When La_Hf in hafnium dioxide (HfO2) in Pca21, no. 29 (net spin 2 μB at charge +1 and 1 μB at charge 0, in a metastable form at charge 0) is calculated with DD-r2SCAN (remark: the same atoms are lower as another defect; such values missed their lab check), the vertical PL energy, conduction band electron captured by the defect at q = +1 is 4.27 eV and the vertical optical transition energy for hole ionization at q = +1 is 2.60 eV.